Calculated properties

PBE0-D3(BJ)/SMD//B3LYP-D4 run on the aqueous cleavage of the Sn-O bond of Sn(OH)3-OGa(OH)2(H2O) (a cluster model of an oxide of In, Ga, Zn or Sn, such as IGZO or ITO) by H3PO4, 3 further explicit waters, etchant at 1 mol/L, a path on which the metal first binds the new group (remark: this method missed its lab check; a lower path may exist; the metal has fewer neighbors than in many solids, so may react far more easily than its film; the metal may hold too few waters; ωB97M-V's barriers on metals are below measured ones; forms with a further bridge, which can be much lower, were left out) finished: ΔG‡ at 25 °C (maximum rise in G from the reactants or any prior minimum) = 61.5 kJ/mol, log10 k (Eyring, per bond, k in s⁻¹, 25 °C, 1 M etchant) = 2.0
PBE0-D3(BJ)/SMD//B3LYP-D4 run on oxidation of Si(SiH3)2F-SiH3 (a cluster analogue of silicon) at its Si-Si linkage by H2O2 plus HCl in aqueous media, 1 mol dm⁻³ preassociated etchant, 3 further water molecules treated explicitly, oxidation in one elementary step (remark: this method missed its lab check) finished: ΔG‡ at 25 °C (maximum rise in G from the reactants or any prior minimum) = 98.7 kJ/mol, log₁₀(k_TST/s⁻¹) per bond (25 °C, [preassociated etchant] = 1 M) = -4.5
r2SCAN-D4/SMD//B3LYP-D4 run on the aqueous cleavage of the Ti-O bond of Ti(OSiH3)2(OH)-OSiH3 (a cluster model of a silicate of Ti) by H3PO4, 3 further explicit waters, etchant at 1 mol/L, an alternative to the lowest path found, a path on which the metal first binds the new group (remark: this method missed its lab check; rough, as a constrained structure stands in for a saddle; the metal has fewer neighbors than in many solids, so may react far more easily than its film; the metal may hold too few waters; ωB97M-V's barriers on metals are below measured ones; forms with a further bridge, which can be much lower, were left out) finished: ΔG‡ at 25 °C (maximum rise in G from the reactants or any prior minimum) = 50.7 kJ/mol
PBE0-D3(BJ)/SMD//B3LYP-D4 run on Si-O bond breaking by HF2⁻(aq) in SiO2 modeled as a Si(OH)3-OSi(OH)2F cluster, 3 extra explicit H2O, [etchant] = 1 M, associative pathway (remark: this method missed its lab check) finished: ΔG‡ at 25 °C (maximum rise in G from the reactants or any prior minimum) = 55.5 kJ/mol, log10 k (Eyring, per bond, k in s⁻¹, 25 °C, 1 M etchant) = 3.1
r2SCAN-D4/SMD//B3LYP-D4 run on aqueous Sc(OH)F(H2O)-NHSc(OH)2(H2O) + H3PO4 reaction (Sc–N cleavage, ScN cluster model), 3 additional explicit water molecules, 1 M etchant, alternative to the lowest pathway found, incoming group binds to the metal first (remark: this method missed its lab check; the metal has fewer neighbors than in many solids, so may react far more easily than its film; the metal may hold too few waters; ωB97M-V's barriers on metals are below measured ones; forms with a further bridge, which can be much lower, were left out) finished: ΔG‡ at 25 °C (maximum rise in G from the reactants or any prior minimum) = 43.7 kJ/mol
ωB97M-V/C-PCM//B3LYP-D4 run on Si-H bond of Si(SiH3)2(OH)-H, a cluster model of Si, cleaved in water by F⁻ with NH4⁺, 3 additional explicit water molecules, 1 M preassociated etchant, associative pathway (remark: this method missed its lab check) finished: ΔG‡ at 25 °C (maximum rise in G from the reactants or any prior minimum) = 66.6 kJ/mol, log₁₀(k_TST/s⁻¹) per bond (25 °C, [preassociated etchant] = 1 M) = 1.1
PBE0-D3(BJ)/SMD//B3LYP-D4 run on silicon nitride wet-etch step in which aqueous HF with HCl breaks the Si-N bond of the model cluster Si(NH2)2(OH)-NH2, 3 additional explicit water molecules, 1 M preassociated etchant, associative pathway (remark: this method missed its lab check; ωB97M-V's Si-N barriers are far below those from measured etch rates) finished: ΔG‡ at 25 °C (maximum rise in G from the reactants or any prior minimum) = 39.3 kJ/mol, log₁₀(k_TST/s⁻¹) per bond (25 °C, [preassociated etchant] = 1 M) = 5.9
ωB97M-V/SMD//B3LYP-D4 run on Si(NH2)2(OH)-NHSiH3 + H3PO4 reaction in water (Si–N bond breaking, silicon nitride cluster model), 1 additional explicit water molecule(s), 1 M etchant, competing associative route other than the lowest path found (remark: this method missed its lab check; the vibrations don't confirm a saddle; ωB97M-V's Si-N barriers are far below those from measured etch rates) finished: ΔG‡ at 25 °C (maximum rise in G from the reactants or any prior minimum) = 40.8 kJ/mol
ωB97M-V/C-PCM//B3LYP-D4 run on the aqueous cleavage of the Si-C bond of Si(OH)F2-CH2SiH3 (a cluster model of SiC or SiCO) by HF with H3O⁺, 3 further explicit waters, etchant at 1 mol/L, its parts already together, an alternative to the lowest path found, associative path (remark: this method missed its lab check) finished: ΔG‡ at 25 °C (maximum rise in G from the reactants or any prior minimum) = 165.2 kJ/mol
PBE0-D3(BJ)/SMD//B3LYP-D4 run on Si–Ge bond oxidation in SiH2(GeH3)-GeH3 (SiGe cluster model) by aqueous H2O2, 4 additional explicit water molecules, 1 M etchant, stepwise oxidation, alternative to the lowest pathway found (remark: this method missed its lab check; ωB97M-V's barriers for Ge and SiGe are far above those from measured etch rates) finished: ΔG‡ at 25 °C (maximum rise in G from the reactants or any prior minimum) = 117.8 kJ/mol
ωB97M-V/SMD//B3LYP-D4 run on breaking by HF2⁻ in the presence of NH4⁺, in water, of the Si-Si bond of an edge SiHF-Si on a ten-atom silicon cage capped with H (a (100)-face cluster model of silicon), 3 additional explicit water molecules, 1 M preassociated etchant, associative pathway (remark: this method missed its lab check) finished: ΔG‡ at 25 °C (maximum rise in G from the reactants or any prior minimum) = 59.2 kJ/mol, log₁₀(k_TST/s⁻¹) per bond (25 °C, [preassociated etchant] = 1 M) = 2.4
ωB97M-V/C-PCM//B3LYP-D4 run on the aqueous cleavage of the Si-C bond of Si(OH)F2-CH3 (a cluster model of a low-k organosilicate) by two HF, 3 further explicit waters, etchant at 1 mol/L, its parts already together, associative path (remark: this method missed its lab check; B3LYP-D4 and ωB97M-V disagree, so the saddle may be misplaced) finished: ΔG‡ at 25 °C (maximum rise in G from the reactants or any prior minimum) = 158.0 kJ/mol, log₁₀(k_TST/s⁻¹) per bond (25 °C, [preassociated etchant] = 1 M) = -14.9